PBEsol gives the (110) face of AuCu₂ (No. 139) (t_film = 10.8 Å) an electron work function of 5.1 eV.